Within GGA-PBEsol, Cs2KInI6 [Fm-3m] (remark: doubtful) is found to have a hole mass (harmonic mean over directions) of 1.105 m_e.

Within GGA-PBE, Cs3Ag2Cl5 [P4/mmm] (remark: doubtful) is found to have a hole mass (harmonic mean over directions) of 1.307 m_e.